Crystal & System & Functional & Remark & Eigenvalue of A(²⁹Si) closest to zero [MHz] & Middle principal silicon-29 HFC value by magnitude [MHz] & Largest-magnitude principal value of the ²⁹Si hyperfine tensor [MHz] \\
\hline
c-silicon & Co substitutional, charge -2, spin 3/2, about Td symmetry, nucleus: Si with 1 Co at 2.31 Å and 3 Si at 2.34 to 2.35 Å, 2.31 Å from the atom with the most spin, mean of 4 alike & HSE & sensitive to the k-mesh; rough, as it's sensitive to the k-mesh; the isotropic part lacks core polarization & -1.31 & -1.31 & -4.52 \\